DFT results

r2SCAN+rVV10 predicts that the Cr_Pb defect in rock-salt PbS has a distance from the Cr atom to its nearest neighbour, S (charge +1) of 2.49 Å, a displacement of the Cr atom from the lattice site (charge +1) of 0.01 Å, a distance from the Cr atom to its nearest neighbour, S (charge 0) of 2.54 Å and a displacement of the Cr atom from the lattice site (charge 0) of 0.00 Å.